First-principles data

We ran r2SCAN+rVV10 on triclinic C22H18Cl2N2Pd in #2 and found that its per-atom electron population of the occupied N(2p) states is 3.5, its centroid of the occupied N 2p PDOS (E_VBM = 0) is -5.54 eV, its per-atom electron population of the occupied H(1s) states is 0.7, its centroid of the occupied H 1s PDOS (E_VBM = 0) is -6.01 eV, its per-atom electron population of the occupied Pd(4d) states is 8.7 and its centroid of the occupied Pd 4d PDOS (E_VBM = 0) is -1.59 eV.